[GGA-PBEsol] Cs2Zn2SbP (Pmma): atomic volume = 31.4 Å³/atom
[r²SCAN] rhombohedral Ti₂S₃ (R3̄c): atomic volume = 17.8 Å³/atom
[MEAM (force field)] rhombohedral FeMn₃Ni₃ (R3m), uniaxial [0001] strain of -0.8%: atomic volume = 11.7 Å³/atom
[PET-MAD-S 1.6 (machine-learned potential)] orthorhombic Rh₃Pt₄ (Immm), uniaxial [001] strain of -1.2%: atomic volume = 14.6 Å³/atom